We ran r2SCAN meta-GGA on AuPt2Zn6 [C2/m, monoclinic] and found that its E_form is -0.4 eV/atom.
When BaNb2O6Sr [P4/mmm, tetragonal] is calculated with r2SCAN meta-GGA, the E_form is -3.1 eV/atom.